Calculations on an ordered monolayer of the carboxylic acid C12H22O2 (R-COOH → RCOO* + ½ H2, R = undec-10-enyl) on pristine Al(111) (packing density 3.63 molecules/nm², 1 per supercell) with r²SCAN+rVV10 on rev-vdW-DF2 geometries (remark: not checked against measurements) yield a work function of the unfunctionalized surface of 4.17 eV. Calculations on an ordered monolayer of the carboxylic acid C7H6O2 (R-COOH → RCOO* + ½ H2, R = phenyl) on pristine Ir(111) (packing density 5.24 molecules/nm², 2 per supercell) with BEEF-vdW on rev-vdW-DF2 geometries (remark: not checked against measurements) yield a work function of the unfunctionalized surface of 5.72 eV. Calculations on an ordered monolayer of the carboxylic acid C12H25NO2 (R-COOH → RCOO* + ½ H2, R = 11-aminoundecyl) on pristine Ta(110) (packing density 4.35 molecules/nm², 1 per supercell) with rev-vdW-DF2 (remark: not checked against measurements) yield a work function of the unfunctionalized surface of 4.98 eV. Calculations on an ordered monolayer of the thiol C12H26S (R-SH → RS* + ½ H2, R = dodecyl) on pristine Co(0001) (packing density 4.76 molecules/nm², 1 per supercell) with optB88-vdW on rev-vdW-DF2 geometries (remark: not checked against measurements; noisy by about 0.05 eV) yield a work function of the unfunctionalized surface of 5.24 eV. With r²SCAN+rVV10 on rev-vdW-DF2 geometries, we obtain for an ordered monolayer of the carboxylic acid C19H38O2 (R-COOH → RCOO* + H*, R = octadecyl, H* on a surface anion) on uncoated RuO₂(110) substrate (packing density 3.4 molecules/nm², 2 per supercell) (remark: not checked against measurements; r2SCAN+rVV10's magnetism here may be an artefact) a work function of the unfunctionalized surface of 5.62 eV. With optB88-vdW on rev-vdW-DF2 geometries, we obtain for an ordered monolayer of the thiol C12H23F3S (R-SH → RS* + ½ H2, R = 12,12,12-trifluorododecyl) on pristine Rh(111) (packing density 4.02 molecules/nm², 1 per supercell) (remark: not checked against measurements; noisy by about 0.05 eV) a work function of the unfunctionalized surface of 5.46 eV. Calculations on an ordered monolayer of the amine C18H39N (R-NH2 → RNH2*, R = octadecyl) on uncoated ZrN(100) substrate (packing density 3.82 molecules/nm², 2 per supercell) with optB88-vdW on rev-vdW-DF2 geometries (remark: not checked against measurements; noisy by about 0.05 eV) yield a work function of the unfunctionalized surface of 2.70 eV. Calculations on an ordered monolayer of the amine C4H11N (R-NH2 → RNH2*, R = butyl) on tetragonal W₂N of β-Mo₂N type, bare (001) surface (packing density 5.46 molecules/nm², 1 per supercell) with rev-vdW-DF2 (remark: not checked against measurements) yield a work function of the unfunctionalized surface of 4.23 eV. With optB88-vdW on rev-vdW-DF2 geometries, we obtain for an ordered monolayer of the thiol C4H10S (R-SH → RS* + ½ H2, R = butyl) on uncoated RuAl(110) substrate (packing density 5.32 molecules/nm², 2 per supercell) (remark: not checked against measurements; r2SCAN+rVV10's magnetism here may be an artefact; noisy by about 0.05 eV) a work function of the unfunctionalized surface of 4.91 eV. With optB88-vdW on rev-vdW-DF2 geometries, we obtain for an ordered monolayer of the phosphonic acid C6H6F9O3P (R-PO(OH)2 → RPO3H* + ½ H2, R = 1H,1H,2H,2H-perfluorohexyl) on pristine Cu(100) (packing density 2.63 molecules/nm², 1 per supercell) (remark: not checked against measurements; noisy by about 0.05 eV) a work function of the unfunctionalized surface of 4.84 eV.